HSE06 with spin–orbit coupling run on Bi4Se3S3 (Pmc21) finished: intrinsic a-axis conductivity per unit relaxation time (σ_a/τ) at T = 600 K = 0.00014 ×10¹⁸ per Ω m s, intrinsic a-axis conductivity per unit relaxation time (σ_a/τ) at T = 900 K = 0.0099 ×10¹⁸ per Ω m s, σ_bb/τ at zero doping and T = 600 K = 9.9e-05 ×10¹⁸ per Ω m s, σ_bb/τ at zero doping and T = 900 K = 0.0058 ×10¹⁸ per Ω m s, intrinsic σ/τ along c at 600 K = 0.00011 ×10¹⁸ per Ω m s, intrinsic σ/τ along c at 900 K = 0.0064 ×10¹⁸ per Ω m s
r2SCAN+U run on SrMn2(PO4)2 (#148) finished: root-mean-square displacement of oxygen along the c axis at 298 K = 0.102 Å, u_rms,⊥c(O, 298 K) = 0.093 Å
r2SCAN+rVV10 and r2SCAN run on CsPt2Se3 (#166) finished: wavenumber of the most intense infrared band = 228 cm⁻¹, IR intensity of the most intense mode = 71.4 km/mol, combined IR intensity of all vibrational modes = 203 km/mol, highest infrared-active longitudinal optical mode frequency = 232 cm⁻¹
r2SCAN run on La2B4O9 (#2), at 300 K finished: upper cut-off frequency enclosing 50% of the integrated spectral thermal conductivity κ(ω) = 63 cm⁻¹, upper cut-off frequency enclosing 90% of the integrated spectral thermal conductivity κ(ω) = 161 cm⁻¹
r2SCAN with spin–orbit coupling run on HfTi2Pd4Sb4 (I-42m), holes (remark: The undoped crystal's own electrons and holes change the coefficient by 10 μV/K or more up to 10¹⁸ per cm³ at 600 K and up to 10¹⁹ at 900 K, and the second set's often at heavier doping and lower temperature too. Those values hang on the gap, and on giving electrons and holes the same relaxation time) finished: maximum PF/τ at 300 K = 23 ×10¹⁰ W/(m K² s), maximum PF/τ at 600 K = 49 ×10¹⁰ W/(m K² s), maximum PF/τ at 900 K = 64 ×10¹⁰ W/(m K² s)
r2SCAN with spin–orbit coupling run on SrAg2SnS4 (#23), p-type transport (remark: The undoped crystal's own electrons and holes change the coefficient by 10 μV/K or more up to 10¹⁸ per cm³ at 600 K and up to 10¹⁹ at 900 K, and the second set's often at heavier doping and lower temperature too. Those values hang on the gap, and on giving electrons and holes the same relaxation time. r2SCAN usually makes a gap too narrow. HSE06 gives these bands a gap of 1.11 eV) finished: Seebeck coefficient S at T = 300 K and doping concentration 1e+18 cm⁻³ = 402 μV/K, Seebeck coefficient S at T = 300 K and doping concentration 1e+19 cm⁻³ = 212 μV/K, Seebeck coefficient S at T = 300 K and doping concentration 1e+20 cm⁻³ = 69 μV/K
HSE06 run on CaZn2Sb2 (#164) finished: electronic dielectric constant = 12.4, refraction index = 3.51, Δn = 0.133, normal-incidence reflectance below the band gap = 0.310, electronic polarizability volume = 23.7 Å³ per formula unit
HSE06 with spin–orbit coupling run on TaBO4 (#141), electrons as charge carriers finished: Seebeck coefficient S at T = 600 K and doping concentration 1e+18 cm⁻³ = -847 μV/K, Seebeck coefficient S at T = 600 K and doping concentration 1e+19 cm⁻³ = -648 μV/K, Seebeck coefficient S at T = 600 K and doping concentration 1e+20 cm⁻³ = -450 μV/K, Seebeck coefficient S at T = 600 K and doping concentration 1e+21 cm⁻³ = -250 μV/K